Computed values

- antiferrodistortive strontium titanium trioxide, substitutional osmium on the titanium site, charge -1, spin 1/2, about C4h symmetry, nucleus: O with 2 Ti at 1.94 to 1.98 Å and 2 Sr at 2.67 to 2.70 Å, 4.26 Å from the atom with the most spin, mean of 4 alike: r2SCAN on HSE06 geometries (remark: some of the distortion may be the host's own) oxygen-17 quadrupole coupling constant (QCC) -0.87 MHz, net spin within the atom's Voronoi cell 0.004 electrons
- monoclinic zirconium(IV) oxide, substitutional carbon on the oxygen site adjacent to substitutional hafnium on the zirconium site, charge -1, spin 1/2, on the O site with 4 Zr at a mean 2.21 Å, about C1 symmetry, nucleus: O with 1 Hf at 2.15 Å and 3 Zr at 2.19 to 2.26 Å, 2.69 Å from the atom with the most spin: r2SCAN on HSE06 geometries (remark: this charge is never the stable one) oxygen-17 quadrupole coupling constant (QCC) -0.64 MHz, net spin within the atom's Voronoi cell 0.033 electrons
- monoclinic HfO2 (P21/c), La on Hf's site next to W on Hf's site, charge -1, spin 1, about C1 symmetry, nucleus: O with 2 Hf at 2.05 to 2.09 Å and 1 W at 2.08 Å, 2.08 Å from the atom with the most spin: r2SCAN on HSE06 geometries oxygen-17 quadrupole coupling constant (QCC) -2.89 MHz, net spin within the atom's Voronoi cell 0.080 electrons
- HfSiO4 (hafnium(IV) silicate) (I4_1/amd, No. 141), substitutional cobalt on the hafnium site, charge -2, spin 3/2, about Cs symmetry, nucleus: O with 1 Si at 1.60 Å, 1 Co at 2.05 Å and 1 Hf at 2.16 Å, 2.05 Å from the atom with the most spin: HSE06 hybrid DFT (remark: the sign means little, as η is near 1) oxygen-17 quadrupole coupling constant (QCC) 2.79 MHz, EFG asymmetry (V_xx − V_yy)/V_zz 0.94